Simulation summary

| compound | system | method | remark | absolute IR intensity A per cell (E-field perpendicular to the surface) [km/mol] |
|---|---|---|---|---|
| OH-terminated amorphous SiO2 (4.1 OH nm⁻²) | band of the Si-O stretch of OH bonded to Si (mixed with the bend of OH bonded to Si; one mode per cell) at the reacting site after the step O-H* + Si(nPr)Cl3 → O-Si(nPr)Cl2* + HCl, lateral cell size 1.5 nm² | rev-vdW-DF2 | not checked against measurements; one small patch, and a learned potential made the glass; the product may have lower forms | 40 |
| Si(100)-(2×1), with one NH2 and one H on each dimer, and every NH2 on the same side of the row | band of the scissor of NH2 bonded to Si (4 modes per cell) at the reacting site before the step N-H* + HfCl4 → N-HfCl3* + HCl, 1.2 nm² cell | r²SCAN+rVV10 | not checked against measurements; this method's intensities are noisy on Si and Ge, and weak ones by twofold or more | 42 |